Simulation summary

## AgZnSO4F (space group C2/c)
r2SCAN+D3(BJ)-ATM results
energy of formation: -1.52 eV per atom